With transition-state theory on optB88-vdW//r2SCAN+rVV10, we obtain for aniline adsorbed on β-Si3N4(0001) surface with OH and NH densities of 6.0 and 6.0 nm⁻², respectively (1.50 nm² surface unit cell, gas-phase pressure of 10 Pa) (remark: not checked against measurements; the slab has a lower form) a log10 of the equilibrium fractional coverage of the molecular (non-dissociated) precursor state at 250 °C, ignoring its reactions of -5.5. With transition-state theory on rev-vdW-DF2//r2SCAN+rVV10, we obtain for bis(cyclopentadienyl)ruthenium adsorbed on a full inhibitor layer of (dimethylamino)trimethylsilane (bound by SiMe3(NMe2) → SiC5H14N* + ½ H2; 1.9 per nm²) on clean ruthenium (0001) surface (1.57 nm² surface unit cell, gas-phase pressure of 10 Pa) (remark: not checked against measurements; with estimated vibrations) a log10 of the equilibrium fractional coverage of the molecular (non-dissociated) precursor state at 250 °C, ignoring its reactions of -8.6. Calculations on tricarbonyl(trimethylenemethane)ruthenium adsorbed on amorphous SiO2 with 4.1 × 10¹⁴ F atoms/cm² (1.45 nm² surface unit cell, gas-phase pressure of 10 Pa) with transition-state theory on optB88-vdW//r2SCAN+rVV10 (remark: not checked against measurements; one patch of a glass that a learned potential made; the slab has a lower form) yield a log10 of the equilibrium fractional coverage of the molecular (non-dissociated) precursor state at 250 °C, ignoring its reactions of -5.4. With transition-state theory on r2SCAN+rVV10, we obtain for MoCl5 adsorbed on a full inhibitor layer of 1-hexyne (bound by BuCCH → C6H9* + ½ H2; 5.6 per nm²) on bare (100) face of TiN (1.78 nm² surface unit cell, gas-phase pressure of 10 Pa) (remark: not checked against measurements; it binds more strongly between the inhibitors; the adsorbed precursor is ionized, so this holds only at about one per cell; with estimated vibrations) a log10 of the equilibrium fractional coverage of the molecular (non-dissociated) precursor state at 400 °C, ignoring its reactions of -4.6.